formula  space group  case  theory  net Bader charge on O in the ground state [e]  Δq_Bader(O) relative to the pristine bulk [e]
alpha-quartz SiO2  P3221  F on O's site next to Hf on Si's site, charge +1, atom: O with 1 Si at 1.62 Å and 1 Hf at 1.89 Å, 1.9 Å from the defect  r2SCAN  -1.40  0.22